Simulation summary

When the reaction O-H* + MoCl5 → O-MoCl4* + HCl at a full inhibitor layer of ethanol (bound by EtOH + OH* → C2H5O* + H2O; 5.9 per nm²), less one molecule per cell, on OH-terminated amorphous HfO2 (6.7 OH nm⁻²) (lateral cell area: 1.19 nm²) is calculated with r2SCAN+rVV10 (remark: not checked against measurements; from a constrained structure, not a true saddle; its electronic state is in doubt; one patch of a glass that a learned potential made), the activation barrier from the adsorbed state is 0.33 eV.
We ran rev-vdW-DF2//r2SCAN+rVV10 on the reaction Ru(CO)3(tmm·H)* + H2 → RuH(CO)3* + tmm·H2 on methylated amorphous SiO2 (a model of SiOCH), with 2.8 Si-CH3 and 1.4 OH per nm², carrying the product of O-H* + Ru(tmm)(CO)3 → O-Ru(CO)3(tmm·H)* (1.45 nm² cell) (remark: not checked against measurements; one patch of a glass that a learned potential made; the precursor's own reaction is doubtful; the slab may have a lower form) and found that its activation barrier from the adsorbed state is 1.20 eV, its ETS relative to the separated reactants is 1.14 eV, its E(adsorbed products) − E(separated reactants) is -0.59 eV, its energy of the separated products relative to the separated reactants is 0.78 eV, its overall energy change from isolated reactants to isolated products (with annealing of the surface) is 0.64 eV and its product desorption energy is 1.36 eV.
We ran rev-vdW-DF2//r2SCAN+rVV10 on the reaction C(CH3)3* → H* + CH2C(CH3)2(g) (β-hydride elimination; the group's β H atom goes to a surface Si atom that is two bonds from its site) at the two atoms of one dimer (Si-C(CH3)3 and Si-H) on otherwise clean silicon (001)-(2×1) surface (2.36 nm² slab cell) (remark: not checked against measurements; a state with two lone dangling bonds may have a lower, spin-polarized form) and found that its activation energy Ea is 1.80 eV, its reverse barrier height with respect to the products in their adsorbed state is 1.03 eV and its maximum uphill energy along the full pathway through desorption, from any state to any later one is 1.85 eV.
We ran HSE06-D3(BJ)//r2SCAN+rVV10 with a CCSD(T) cluster correction on the etch step (*Si)Ge(OH)3 + H2O(g) → *SiH + Ge(OH)4(g) (H2O breaking the last Ge-Si back bond; once the site has reacted with 2 H2O) on (2×1) Si0.5Ge0.5(100) with one hydrogen atom chemisorbed on each atom of the surface dimers (four-coordinate Ge site, Ge-O = 1.78/1.79/1.80 Å and Ge-Si = 2.39 Å in the initial state, 2.39 Å bond dissociates, 1.22 nm² periodic cell) (remark: r2SCAN+rVV10 missed its lab check on barriers; a higher saddle may lie on the way; one random arrangement of the alloy; the saddle covers only part of the step) and found that its activation energy from the adsorbed state is 2.02 eV and its TS energy relative to isolated reactants is 1.62 eV.